DFT results

| crystal | space group | system | experiment | theory | remark | work function [eV] |
|---|---|---|---|---|---|---|
| W2MoGe2Si4 (010) surface | C2/m, No. 12 | 9.1-Å-thick slab | - | r²SCAN | - | 4.39 |
| B2 MgY (110) surface | Pm-3m, No. 221 | 13.4-Å-thick slab | - | DFT-LDA | - | 3.92 |
| rock-salt NbC (001) surface | - | 17.9-Å-thick slab | NbC (Fm-3m): work function = 3.8 eV | r²SCAN | - | 3.61 |
| Li3InGa (11-20) surface | R3m, No. 160 | 9.2-Å-thick slab | - | GGA-PBEsol | - | 3.85 |
| La | - | slab model of the (0001) surface, t ≈ 9 Å, outermost La atoms replaced with Ca | - | GGA-PBEsol | - | 2.95 |
| LaIrSi3 | I4mm | (100) surface, 8.5 Å film | - | GGA-PBE | - | 4.03 |
| epsilon-FeSi-type NiSi (001) surface | - | 4.5-Å-thick slab | NiSi (Pnma): work function = 4.82 eV | r²SCAN | - | 4.80 |
| AuBiAsBr | R3m, No. 160 | two-dimensional crystal, 1 layer thick | - | revPBE+D3(BJ) | doubtful | 5.05 |
| Nb3VN4 (11-20) surface | P-6m2, No. 187 | 4.4-Å-thick slab | - | GGA-PBEsol | - | 4.01 |
| LaScTe | - | slab model of the (100) surface, thickness ≈ 9 Å, indices referred to the ordered cell, W substituted for the outermost Sc | - | GGA-PBE | - | 2.73 |
| ordered Zr0.5Ti0.5Si | - | slab model of the (100) surface, thickness ≈ 7 Å, indices referred to the ordered cell, Ta substituted for the outermost Ti | - | r²SCAN | - | 3.87 |
| ordered Sn0.5Ge0.5 (001) surface | Pmma, No. 51 | 12.5 Å film with H-terminated surfaces | - | PBE+D3(BJ) | - | 4.67 |
| Co3Cu | I4/mmm | (100) surface, 7.0 Å film | - | GGA-PBE | - | 4.70 |
| body-centered cubic Nb (001) surface | - | 9.9-Å-thick slab | work function = 4.02 eV (bcc, single crystal, (001) face) | rev-vdW-DF2 | - | 3.74 |
| ZrTa2 (100) surface | I4/mmm, No. 139 | 8.4-Å-thick slab | - | GGA-PBEsol | - | 3.53 |
| NiAs-type CrTe (11-20) surface | - | 8.1-Å-thick slab | - | HSE | doubtful: this k-mesh is coarse for a metal | 4.41 |
| ScCd3 (0001) surface | P63/mmc, No. 194 | 4.8-Å-thick slab | - | rev-vdW-DF2 | - | 4.23 |
| PdNi3 (100) surface | Pmmn, No. 59 | 4.1-Å-thick slab | - | DFT-LDA | - | 5.36 |
| W4Mo3 (101) surface | I4/mmm, No. 139 | 9.3-Å-thick slab | - | GGA-PBEsol | - | 4.08 |
| α-Bi (10-11) surface | - | 7.5-Å-thick slab | Bi (R-3m): work function = 4.22 eV (relatively uncertain value, photoemission) | BLYP | - | 4.10 |
| HgIn2 | I4/mmm | (100) surface, 8.6 Å film | - | GGA-PBEsol | - | 4.06 |
| ordered WGe0.5Si1.5 (010) surface | Amm2, No. 38 | 6.9-Å-thick slab | - | GGA-PBEsol | - | 4.43 |
| C54 TiSi2 (010) surface | Fddd, No. 70 | 10.2-Å-thick slab | TiSi2 (Fddd): work function = 3.95 eV | SCAN | - | 4.70 |
| Ni2PAsS2 (001) surface | P21, No. 4 | 11.3-Å-thick slab | - | GGA-PBE | - | 4.92 |
| As2Se3 | - | I-for-Se substitution (I_Se) (site 1 of 3) in a sheet, 5.56% I substitution | - | DFT-LDA | doubtful | 4.56 |
| L10 NiZn (110) surface | - | 3.8-Å-thick slab | - | DFT-LDA | - | 4.45 |
| RhPd2 | - | slab model of the (0001) surface, approx. thickness: 14 Å, orientation: {111} (parent cubic basis), substitution: Pt for outermost Pd | - | GGA-PBE | - | 5.57 |
| CoNi2Si6 (100) surface | Immm, No. 71 | 3.8-Å-thick slab | - | GGA-PBEsol | - | 4.71 |
| GeSe | - | neutral Ge vacancy in a sheet, 36-atom cell | - | DFT-LDA | - | 4.87 |
| TiIrSi2 (100) surface | Pmn21, No. 31 | 7.9-Å-thick slab | - | GGA-PBE | - | 4.68 |
| CaCoNiAs2 (100) surface | I-4m2, No. 119 | 8.0-Å-thick slab | - | GGA-PBEsol | - | 4.29 |
| PdNiGeSi (010) surface | Pmn21, No. 31 | 10.9-Å-thick slab | - | GGA-PBEsol | - | 4.65 |